{"formula": "a-InGaZnO (In:Ga:Zn = 3:2:1)", "case": "O atom (bonded to 2 In and 1 Ga; 3.81 Å from the defect) at an O vacancy holding one H (charge -1; as H on metal; the missing O was bonded to 2 In, 1 Ga and 1 Zn; nearest metals Ga at 2.1 Å, In at 2.1 Å, Zn at 2.4 Å, In at 2.5 Å and In at 3.6 Å)", "xc": "HSE06 on r2SCAN geometries", "remark": "such values missed their lab check; a learned potential made the glass; metals trap two of the electrons, and in HSE06 such forms are almost never as stable as charge +1; includes a lasting rearrangement of the glass", "¹⁷O quadrupolar coupling constant C_Q [MHz]": 5.82}
{"formula": "a-SiO2 (4.1 OH/nm²)", "case": "reaction O-[C4H12NSi]* + AlMe2(OiPr) → O-AlMe(OiPr)* + [C4H12NSi]Me (AlMe2(OiPr) = isopropoxodimethylaluminium) at a full inhibitor layer of bis(dimethylamino)dimethylsilane (bound by SiMe2(NMe2)2 + H* → SiC4H12N* + C2H7N; 2.1 per nm²), 1.45 nm² cell, gas at 10 Pa", "xc": "transition-state theory on ωB97M-V//r2SCAN+rVV10", "remark": "not checked against measurements; one patch of a glass that a learned potential made; the slab has a lower form; with estimated vibrations", "lg(r_net / s⁻¹) per site, competing pathways excluded, T = 150 °C": -11.9, "lg(r_net / s⁻¹) per site, competing pathways excluded, T = 250 °C": -10.0, "lg(r_net / s⁻¹) per site, competing pathways excluded, T = 350 °C": -8.9}